Simulation summary

Compound, Symmetry, Case, Functional, Remark, E_form [eV]
wurtzite SiC, -, "neutral carbon on the silicon site (CSi), under -0.75% of biaxial strain in the (0001) plane, 48-atom cell, Si-rich", r2SCAN meta-GGA, doubtful, 4.33
cubic K3Sb, Fm-3m, "neutral potassium vacancy (VK) (next to 8 K), 32-atom cell, K-rich", PET-OMat-S (machine-learned potential), -, 0.01
Cu1 S2 Sc1, P3m1, "neutral sulfur vacancy (VS) (3-fold site), 36-atom cell, from the pure elements", DFT (PBE), -, 2.78
Al5 Ti3, Pmmm, "neutral aluminum vacancy (VAl) (site 2 of 4), 32-atom cell, Al-rich", DFT (PBE), doubtful: it includes the strain energy of another functional's geometry, 1.77
ordered NaMg0.5Zn0.5As, P-4m2, "neutral sodium on the magnesium site (NaMg), under -2% of biaxial strain in the (001) plane, 24-atom cell, from the pure elements", DFT (PBEsol), -, 1.35
CoNi4Si10, Immm, "neutral Co-on-Ni antisite (site 2 of 2), 30-atom cell, from the pure elements", PET-OMat-S (machine-learned potential), -, -0.50
S4 Se2 Sn2 Ti1, P3m1, "neutral selenium vacancy (VSe) (next to 3 Ti), 36-atom cell, from the pure elements", SevenNet-0+D3(BJ) (machine-learned potential), -, 1.91
RuCuAg, I4mm, "neutral Ru vacancy, 27-atom cell, from the pure elements", DFT (PBEsol), -, 0.10